{"compound": "single Co adatom on the Cu(110) surface", "method": "transition-state theory on PBEsol with r²SCAN+rVV10's prefactor", "remark": "the same calculation in r2SCAN+rVV10 missed its lab check on barriers; the prefactor is assumed, and may be tenfold off", "rate per path of hopping in the easiest direction (25 °C) [s⁻¹]": 2.4e+06, "rate per path of hopping in the easiest direction (100 °C) [s⁻¹]": 4.3e+07, "rate per path of hopping in the easiest direction (250 °C) [s⁻¹]": 1.2e+09, "rate per path of hopping in the easiest direction (400 °C) [s⁻¹]": 7.2e+09}
{"compound": "gas-phase dissociative ionization e⁻ + Hf(NH2)2(NMe2) → Hf(NH2)(NMe2)⁺ + NH2 + 2 e⁻", "method": "PBE0-D3(BJ)//ωB97X-D3(BJ)", "remark": "not checked against measurements", "thermochemical threshold energy at 0 K [eV]": 10.22}
{"compound": "clean TiSi2(001) with the C54 structure", "system": "reaction MoCl5 → MoCl4* + Cl* at a full inhibitor layer of acetylacetone (enol) (bound by Hacac → C5H7O2* + H*; 2.6 per nm²), less one molecule per cell,, 1.57 nm² supercell, gas pressure 10 Pa", "method": "transition-state theory on r²SCAN+rVV10", "remark": "not checked against measurements; from a constrained structure, not a true saddle; other bonds change too; the inhibitors move aside, over an unknown barrier; the slab has a lower form; with estimated vibrations", "log10 of the reverse rate constant in s⁻¹ (400 °C)": 6.2}
{"compound": "CCHCHCHC adsorbed on Ru(0001) precovered with 3.9 N per nm²", "system": "1.02 nm² cell", "method": "rev-vdW-DF2", "remark": "the layer rearranges into a higher form than its reference, and a lower one may exist; the search may have missed a lower arrangement of the layer", "shortest bond from adsorbate C to surface Ru [Å]": 1.97, "C-C bond length within the adsorbate [Å]": 1.42, "C-H bond length within the adsorbate [Å]": 1.09}
{"compound": "silicon (111) surface, fully chlorine-terminated with one Cl per top Si atom, after adsorbing 3.5 Cl per nm²", "system": "simulation cell with a 1.15 nm² cross-section parallel to the surface", "method": "rev-vdW-DF2//r²SCAN+rVV10", "remark": "a rebuilt layer, which a real surface needn't reach; r2SCAN+rVV10 missed its lab check on level shifts", "shift of the vacuum level from the unmodified surface (against the potential deep in the slab) [eV]": 0.22}
{"compound": "a free-standing (11-20) film of 10 cation layers cut from wurtzite (P63mc) AlN", "system": "with 1 HCl taken up on each face per 27 Å² cell", "method": "LDA on r²SCAN+rVV10 geometries", "remark": "not checked against measurements; sensitive to the arrangement of H", "magnitude of the difference between its faces' vacuum levels [eV]": 0.00}
{"compound": "gaseous InH2(NHMe)", "system": "name: dihydrido(methylamido)indium", "method": "ωB97X-D3(BJ)", "Hirshfeld charge on the In atom [e]": 0.51, "Hirshfeld charge on each lone H on the central In [e]": -0.14, "Hirshfeld charge on the methylamido ligand [e]": -0.23}
{"compound": "amorphous Ga2O3", "system": "Ga atom (bonded to 4 O at 1.84 to 1.93 Å), defect-free, quenched sample 4", "method": "r²SCAN with semicore states", "remark": "such values missed their lab check; a learned potential made the glass", "quadrupole coupling C_Q of ⁷¹Ga [MHz]": -20.0}